compound; symmetry; functional; remark; result; expt.
Rb4CaCd3Cl12; Im-3m, no. 229; r2SCAN+rVV10; -; formation energy -2.01 eV/atom; -
Nb4Pd; C2/m, no. 12; r2SCAN meta-GGA; -; volume 17.3 Å³/atom; -
C6H4Au2Cl6N2S2; C2/c, no. 15; r2SCAN+rVV10 shifted to the HSE06 gap; -; "refractive index at 589 nm (at 20° from c) 1.65; refractive index at 589 nm (along b) 2.22; refractive index at 589 nm (at 25° from a) 2.32"; -
La2Rh2Sb; Immm, no. 71; r2SCAN meta-GGA; -; "reflectance (450 nm) 45 %; reflectance (550 nm) 49 %; reflectance (633 nm) 46 %; reflectance (650 nm) 46 %"; -
Sc6ZnIn; P4/mmm, no. 123; r2SCAN meta-GGA; -; "nearest neighbours (Sc–Sc) 3.10 Å; nearest neighbours (Sc–Zn) 3.10 Å; nearest neighbours (Sc–In) 3.16 Å"; -
Y5Mg4Al4; I4/m, no. 87; r2SCAN meta-GGA; -; "plasma frequency 2.18 eV; rms Fermi velocity 2.79 ×10⁵ m/s; resistivity times mean free path 30.7 ×10⁻¹⁶ Ω m²; lowest plasma frequency 2.11 eV; highest plasma frequency 2.33 eV; resistivity times mean free path along best axis 28.4 ×10⁻¹⁶ Ω m²"; -
PmRhTeO6; P-31c, no. 163; r2SCAN meta-GGA; -; "electrons per atom (filled shells, Pm 5d) 1.1; band centre from the valence band top (filled shells, Pm 5d) -4.33 eV; electrons per atom (filled shells, Rh 4d) 7.3; band centre from the valence band top (filled shells, Rh 4d) -2.02 eV; electrons per atom (filled shells, Te 5s) 0.8; band centre from the valence band top (filled shells, Te 5s) -10.37 eV"; -
La3Ga4Cl; I4/mcm, no. 140; r2SCAN meta-GGA; -; "states at the Fermi level per eV per atom of its element (La 5d) 0.45; states at the Fermi level per eV per atom of its element (La 4f) 0.085; states at the Fermi level per eV per atom of its element (Ga 4s) 0.010; states at the Fermi level per eV per atom of its element (Ga 4p) 0.16; states at the Fermi level per eV per atom of its element (Cl 3p) 0.025"; -
MnNpO4; Cmmm; r2SCAN+U; -; net magnetic moment 1.00 μB/atom; -
K3LuF6; C2/m, no. 12; HSE06 hybrid DFT; -; "theoretical least direct gap 8.25 eV; theoretical band gap with spin-orbit coupling 8.05 eV; theoretical least direct gap with spin-orbit coupling 8.05 eV"; -
P4N4F8; P21/c, no. 14; r2SCAN+rVV10; -; "mean Bader charge (P) 3.85 e; mean Bader charge (N) -2.21 e; mean Bader charge (F) -0.82 e"; -
Sr2CaZn9; R-3m, no. 166; r2SCAN meta-GGA; -; volume 19.6 Å³/atom; -
Ta2NbTe2Se4; P3m1, no. 156; r2SCAN+rVV10; -; "electrons per atom (filled shells, Ta 5d) 3.8; electrons per atom (filled shells, Nb 4d) 4.3; band centre from the Fermi level (filled shells, Nb 4d) -2.19 eV; electrons per atom (filled shells, Te 5s) 1.8; band centre from the Fermi level (filled shells, Te 5s) -11.02 eV; electrons per atom (filled shells, Te 5p) 4.1"; -
YSc2Ag2; P4/mbm, no. 127; r2SCAN meta-GGA; -; formation energy -0.15 eV/atom; -
CaLa7Sc8O24; Pm, no. 6; r2SCAN meta-GGA; -; "electrons per atom (filled shells, O 2p) 4.9; band centre from the Fermi level (filled shells, O 2p) -1.43 eV"; -
ordered Hf3In0.75Al0.25; P4/mmm, no. 123; r2SCAN meta-GGA; -; states at the Fermi level 0.74 per eV per atom; -
ordered Cs0.5Li0.5GdS2; Cmcm, no. 63; r2SCAN+rVV10; -; band centre from the valence band top (filled shells, S 3p) -1.46 eV; -
FrHBrCl; Pm, no. 6; r2SCAN+rVV10; -; "electron mass (at 18° from the normal to the ab plane) 0.41 m_e; electron mass (along b) 0.44 m_e; electron mass (at 18° from a) 0.47 m_e"; -
PrIn2Cl5; Pnma, no. 62; r2SCAN+rVV10; -; "mean Bader charge (Pr) 2.16 e; mean Bader charge (In) 0.82 e; mean Bader charge (Cl) -0.76 e"; -
Mg7Ga5Sn; Imm2, no. 44; r2SCAN meta-GGA; -; states at Fermi level with spin-orbit coupling 0.40 per eV per atom; -
CaPtGe2Si; I4mm; r2SCAN meta-GGA; -; resistivity times mean free path along worst axis 17.2 ×10⁻¹⁶ Ω m²; -
Na2Ag2PuSe4; C2/m; r2SCAN meta-GGA; -; "electron density of states mass 10 m_e; effective density of conduction states at 300 K 8.4e+20 per cm³; distance to the next conduction band of its spin 0.08 eV; hole mass 1.2 m_e; hole density of states mass 2.6 m_e; effective density of valence states at 300 K 1e+20 per cm³"; -
SmBi3S6; P21/m; r2SCAN+rVV10 shifted to the HSE06 gap; 4f levels left out; "theoretical onset above band gap 0.30 eV; onset of direct absorption at 10 per μm 2.70 eV; direct absorption at 589 nm 0.38 per μm; efficiency of an ideal solar cell 0.5 μm thick by direct absorption 16.1 %"; -
YNi2Ge2; I4/mmm, no. 139; r2SCAN meta-GGA; -; formation energy -0.72 eV/atom; -
Fe2Rh3Zn; P4/mmm, no. 123; r2SCAN meta-GGA; -; "interband ε2 (0.5 eV) 8.6; interband ε2 (0.75 eV) 11; interband ε2 (1 eV) 20; interband ε2 (1.25 eV) 26; interband ε2 (1.5 eV) 28; interband ε2 (2 eV) 33"; -
Mg6Pd2Pt; P-3m1, no. 164; r2SCAN meta-GGA; -; "width of hyperbolic range 0.00 eV; mean interband ε2 from 800 to 2500 nm 31"; -
Y6PdAu5; Cmmm, no. 65; r2SCAN meta-GGA; -; "reflectance (450 nm) 27 %; reflectance (550 nm) 35 %; reflectance (633 nm) 52 %; reflectance (650 nm) 57 %"; -
Ba3Pt2Zn4; C2/m; r2SCAN meta-GGA; -; resistivity times mean free path along worst axis 21.9 ×10⁻¹⁶ Ω m²; -
tungstic oxide (WO3); P212121, no. 19; GW (G₀W₀@r2SCAN); -; theoretical band gap 3.31 eV; WO3 (phase not stated): band gap 2.7 eV (indirect, approximate)
La2InSn9; P4/mmm, no. 123; r2SCAN meta-GGA; -; "unscreened plasma energy of free electrons 4.49 eV; least unscreened plasma energy over polarisations 4.35 eV; lowest plasmon 13.22 eV; plasmonic quality −ε1/ε2 at 633 nm 1.0; sunlight absorbed by an opaque piece 20 %; daylight through a 10 nm film 16 %"; -
Ta3Nb2Fe2; I4/mmm, no. 139; r2SCAN meta-GGA; -; "interband ε2 (0.5 eV) 107; interband ε2 (0.75 eV) 85; interband ε2 (1 eV) 68; interband ε2 (1.25 eV) 49; interband ε2 (1.5 eV) 34; interband ε2 (2 eV) 30"; -
Cs3TlBi2; Ibam; r2SCAN+rVV10; -; "shear modulus 5.4 GPa; Young's modulus 14.0 GPa; Poisson ratio 0.28; density 5.76 g/cm³; hydrostatic bulk modulus 10.1 GPa; universal anisotropy index 0.85"; -